{"compound": "NaLi2CrO4(100) surface", "space_group": "I-42m, no. 121", "system": "10.0 Å slab", "method": "HISS", "remark": "doubtful: this k-mesh is coarse for a metal", "ionization energy [eV]": 7.39}
{"compound": "YHSe2", "system": "neutral Se vacancy (3-fold site) in a sheet, 32-atom cell", "method": "DFT (PBEsol)", "remark": "doubtful", "ionization energy [eV]": 6.04}
{"compound": "Cd3HgSe4", "space_group": "Pmn21", "system": "(110) surface, 11.3 Å film", "method": "HSE06 hybrid DFT", "ionization energy [eV]": 6.18}
{"compound": "CsSrBiBr6(11-20) surface", "space_group": "P312, no. 149", "system": "7.6 Å slab", "method": "HISS", "ionization energy [eV]": 7.23}
{"compound": "Li2S(11-20) surface", "space_group": "P63/mmc, no. 194", "system": "9.7 Å slab", "method": "HSE06@PBE", "ionization energy [eV]": 5.76}
{"compound": "RbKNaSb(110) surface", "space_group": "F-43m, no. 216", "system": "8.6 Å slab", "method": "r2SCAN meta-GGA", "ionization energy [eV]": 2.22}
{"compound": "SrO3", "space_group": "Aea2", "system": "(100) surface, 11.7 Å film", "method": "HSE06 hybrid DFT", "ionization energy [eV]": 5.15}
{"compound": "CaMnF6(010) surface", "space_group": "C2/m, no. 12", "system": "11.4 Å slab", "method": "HSE06 hybrid DFT", "ionization energy [eV]": 9.91}
{"compound": "In3GaNAs3(010) surface", "space_group": "Cm, no. 8", "system": "6.0 Å slab", "method": "r2SCAN meta-GGA", "ionization energy [eV]": 5.21}
{"compound": "CsYbI3(100) surface", "space_group": "Pnma, no. 62", "system": "8.6 Å slab", "method": "HSE12", "remark": "4f levels left out", "ionization energy [eV]": 7.00}
{"compound": "CdHg4Se4Te(100) surface", "space_group": "I-4m2, no. 119", "system": "8.8 Å slab", "method": "DFT (PBEsol)", "ionization energy [eV]": 5.15}
{"compound": "Na2LiRhH6(110) surface", "space_group": "Fm-3m, no. 225", "system": "5.1 Å slab", "method": "HSE06 hybrid DFT", "ionization energy [eV]": 6.00}